Compound	Symmetry	Method	Result
Ir2Ga2Si	Pbcn	a learned potential, on a structure that the potential relaxed and DFT didn't	volume by a learned potential, on a structure that it relaxed and DFT didn't 14.79 Å³ per atom; formation energy by a learned potential, on a structure that it relaxed and DFT didn't -0.529 eV per atom; energy above rivals by a learned potential, on a structure that it relaxed and DFT didn't 56 meV per atom
Co2Mg7O9	I4/mmm	r²SCAN+U	shear modulus 121 GPa; Young's modulus 294 GPa